Within RPBE-D3//r²SCAN+rVV10, hexafluoroacetylacetone (enol) adsorbed on hydroxylated hexagonal La2O3(0001), with 10.0 OH per nm² (coverage 0.83 per nm², intact) (remark: not checked against measurements; one of several forms of this termination; the surface is metastable, as it has a lower form; a bond of the surface opens) is found to have an adsorption energy (negative if bound) of -1.41 eV.